Simulation summary

SnCsSb (space group P6$_3$mc, No. 186) | DFT (r2SCAN) | volume 41.9 Å3/atom
La$_2$TeS (space group R$\bar{3}$m, No. 166) | vdW-DF3-opt1 | volume 28.7 Å3/atom
GaNbZr (space group I4/mmm, No. 139), +3% uniaxial strain along [110] | DFT (r2SCAN) | volume 19.2 Å3/atom
Sn$_3$Si$_5$C$_8$ (space group P3m1, No. 156) | rev-vdW-DF2 | volume 13.1 Å3/atom